Simulation summary

We ran r2SCAN+rVV10 on NbCoSr4O8 [Cmmm] and found that its heat of formation is -2.9 eV per atom.
Experimentally, CaSi2 (C12, R-3m) has a formation enthalpy of -151 kJ/mol (298 K). We ran r2SCAN meta-GGA on CaSi2 [I41/amd] (no spin) and found that its heat of formation is -0.4 eV per atom.
When Cd4TeS3 [P-43m] is calculated with r2SCAN+rVV10, the heat of formation is -0.7 eV per atom.
When VIn3O7 [Cmcm] is calculated with r2SCAN meta-GGA, the heat of formation is -2.0 eV per atom.